We ran rev-vdW-DF2 on the fragmentation of adsorbed CH3NCH into CH3N and CH adspecies on Si-terminated TiSi2(111), Strukturbericht C54 (remark: not checked against measurements) and found that its ΔEr (each adsorbed species calculated separately) is -0.40 eV.

When the reaction O-H* + WCl5 → O-WCl4* + HCl at a full inhibitor layer of bis(dimethylamino)dimethylsilane (bound by SiMe2(NMe2)2 + H* → SiC4H12N* + C2H7N; 2.1 per nm²) on amorphous SiO2 with 4.1 OH per nm² (1.45 nm² cell) is calculated with optB88-vdW//r²SCAN+rVV10 (remark: not checked against measurements; one patch of a glass that a learned potential made; the slab has a lower form), the ΔE, separated reactants → adsorbed products is -0.23 eV and the overall reaction energy, separated reactants to separated products is 0.20 eV.

When the decomposition of adsorbed CH2CCC to adsorbed CH2C and C2 over Ni/Si-terminated NiSi(111) with 13.0 preadsorbed silicon atoms per square nanometer (supercell area of 1.16 nm²) is calculated with RPBE//rev-vdW-DF2 (remark: not checked against measurements; the surface itself rearranges), the ΔEr (each adsorbed species calculated separately) is 0.32 eV.

When the reaction Si-O + H2 → Si-H + H-O of one molecule with one Si-O bond in Si22C22O33H66 supercell representing low-k OSG (SiCOH) with one terminal methyl per Si (at a typical Si–O–Si linkage of 148°, breaking bond 1.63 Å, target Si bonded to 3 O and 1 C, leaving O to 2 Si) is calculated with PBE0-D3(BJ) on r²SCAN+rVV10 geometries (remark: the same calculation in r2SCAN+rVV10 missed its lab check on reaction energies; the glass is a bond-switching model), the ΔEr with respect to the isolated gas molecule and the empty glass host (exothermic if < 0) is 1.19 eV.

When the CH2N(CH2)NH2* fragmentation step giving CH2NCH2* + NH2* on an Ir(111) slab is calculated with rev-vdW-DF2 (remark: not checked against measurements), the ΔEr (each adsorbed species calculated separately) is -0.60 eV.

When the reaction Rh(CH2CHCH2)* → Rh* + CH2CHCH2* on Si-terminated MnP-type RhSi(011) (axes b < a < c) is calculated with rev-vdW-DF2 (remark: this method puts whole depositions too far uphill), the ΔEr (each adsorbed species calculated separately) is 0.77 eV.

We ran r²SCAN+rVV10 on the reaction C2H5* → H* + C2H4(g) (β-hydride elimination; the group's β H atom goes to a surface As atom that is bonded to its site) at two bonded surface atoms (Al-C2H5 and bare As) on otherwise adsorbate-free AlAs(110) surface (1.36 nm² supercell) (remark: not checked against measurements) and found that its reaction energy to the separated products is 1.78 eV, its reaction energy with products still adsorbed is 0.94 eV and its energy cost of desorbing the gaseous product from the surface is 0.84 eV.

When the ligand transfer F* + Si(CH3)3(NMe2) → NMe2* + SiF(CH3)3, which hands NMe2 to a top Hf atom (originally bonded to 5 F and 1 O) on amorphous HfO2 with 6.7 F/nm² (1.19 nm² supercell) is calculated with r²SCAN+rVV10 (remark: not checked against measurements; one patch of a glass that a learned potential made; the product has a lower form; the surface is metastable, as it has a lower form), the overall reaction energy, separated reactants to separated products is -0.03 eV and the desorption energy of the gaseous reaction product is 0.46 eV.

When scission of surface-bound CCCHCC into surface-bound CCHCC and a carbon adatom on Ru(10-11) is calculated with rev-vdW-DF2 (remark: not checked against measurements), the ΔEr (each adsorbed species calculated separately) is -0.69 eV.

When the reaction SiH3(NiPr2) → C6H16NSi* + H* (by C-H scission; SiH3(NiPr2) = (diisopropylamino)silane) at a full inhibitor layer of butanethiol (bound by BuSH → C4H9S* + ½ H2; 6.1 per nm²), less one molecule per cell, on clean (111) facet of Cu (surface cell area 1.48 nm²) is calculated with rev-vdW-DF2//r²SCAN+rVV10 (remark: not checked against measurements; other bonds change too), the ΔE, separated reactants → adsorbed products is 1.50 eV.

We ran rev-vdW-DF2 on the Al(CH3)3Br + TiBr3 → Al(CH3)2Br + Ti(CH3)Br3 reaction with all species adsorbed on Al-terminated Al3Ti(110) (remark: this method puts whole depositions too far uphill; the program warned about an electronic state; an adsorbate has partly split) and found that its ΔEr (each adsorbed species calculated separately) is -0.62 eV.

We ran rev-vdW-DF2 on the elementary step N2H4* + I* → NH2NH* + HI* on Mo(321) (remark: not checked against measurements) and found that its ΔEr (each adsorbed species calculated separately) is 1.33 eV.

When the reaction N-[C2H6ClSi]* + MoO2Cl2 → N-MoOCl2(O[C2H6ClSi])* at a full inhibitor layer of dichlorodimethylsilane (bound by SiMe2Cl2 + H* → SiC2H6Cl* + HCl; 2.6 per nm²) on amorphous Si3N4 with 4.3×10¹⁴ cm⁻² NH2 and 4.3×10¹⁴ cm⁻² NH (surface cell area 1.16 nm²) is calculated with HSE06-D3(BJ)//r²SCAN+rVV10 (remark: not checked against measurements; its edge-sharing tetrahedra may be unusually reactive; one patch of a glass that a learned potential made; the slab has a lower form), the ΔE, separated reactants → adsorbed products is -0.69 eV.

We ran rev-vdW-DF2 on the reaction CNH2* → NH2* + C* on Al-terminated θ-CuAl2(001) (remark: not checked against measurements) and found that its ΔEr (each adsorbed species calculated separately) is -1.03 eV.

We ran rev-vdW-DF2 on bond scission in SiI2N(C(CH3)(NCH(CH3)2))(CH(CH3)2)* giving iPr-amd* + SiI2* on CoSi(100) with mixed Co/Si termination (iPr-amd: N,N'-diisopropylacetamidinate) (remark: not checked against measurements) and found that its ΔEr (each adsorbed species calculated separately) is -1.11 eV.

When Ti(CH3)Cl* dissociation to Ti(CH3)* + Cl* on the (110) face of the γ phase of TiAl, Al-terminated is calculated with RPBE//rev-vdW-DF2 (remark: this method puts whole depositions too far uphill; may include the slab's own magnetism), the ΔEr (each adsorbed species calculated separately) is 0.93 eV.

We ran optB88-vdW//rev-vdW-DF2 on the reaction Co(tmeda)Cl* + Al(CH3)3Cl* → Co(tmeda)(CH3)Cl* + Al(CH3)2Cl* on Al/Co-terminated CoAl(110) (tmeda: tetramethylethylenediamine) (remark: this method puts whole depositions too far uphill) and found that its ΔEr (each adsorbed species calculated separately) is -0.06 eV.

We ran rev-vdW-DF2 on the reaction CH3NCH2* → CH3NCH* + H* on Rh(111) (remark: not checked against measurements) and found that its ΔEr (each adsorbed species calculated separately) is -0.28 eV.

We ran r²SCAN on r²SCAN+rVV10 geometries on the reaction P=O + NH3 → P(NH2)-OH of one molecule with one P=O bond in phosphosilicate glass (PSG) with P:Si = 1:8 (Si32P4O74 model) (for a typical P=O bond of 1.46 Å, d(P–O) = 1.46, 1.55, 1.57, 1.57 Å at the attacked P, doubly bonded O coordinated to 1 P) (remark: the same calculation in r2SCAN+rVV10 missed its lab check on reaction energies; the glass is a bond-switching model) and found that its ΔEr with respect to the isolated gas molecule and the empty glass host (exothermic if < 0) is 0.76 eV.

When the reaction [C2H3O2]* + WCl5 → Cl* + [C2H3O2]WCl4* at a full inhibitor layer of acetic acid (bound by AcOH → C2H3O2* + ½ H2; 5.6 per nm²) on clean TiN(100) surface (surface cell area 1.78 nm²) is calculated with r²SCAN+rVV10 (remark: not checked against measurements; in the adsorbed product the ligand only bridges to the surface), the ΔE, separated reactants → adsorbed products is -0.90 eV.

When W(CH3)Br* → W(CH3)* + Br* on W(110) is calculated with r²SCAN+rVV10//rev-vdW-DF2 (remark: this method puts whole depositions too far uphill), the ΔEr (each adsorbed species calculated separately) is 0.29 eV.

We ran r²SCAN+rVV10//rev-vdW-DF2 on the dissociation of cyclo[C(CH2CH3)(SiI)CHCHCHCH]* into cyclo[C(CH2CH3)(Si)CHCHCHCH]* and I* on the Si-terminated IrSi(011) surface (axes b < a < c) (remark: not checked against measurements) and found that its ΔEr (each adsorbed species calculated separately) is 0.19 eV.

We ran optB88-vdW//rev-vdW-DF2 on the reaction CH2N* → HCN* + H* on Si-terminated CoSi2(111) (remark: not checked against measurements) and found that its ΔEr (each adsorbed species calculated separately) is 0.28 eV.

We ran r²SCAN+rVV10//rev-vdW-DF2 on CCN* dissociation into CN* and C* on the Ru/Si-terminated (110) surface of CsCl-type RuSi (remark: not checked against measurements) and found that its ΔEr (each adsorbed species calculated separately) is 0.14 eV.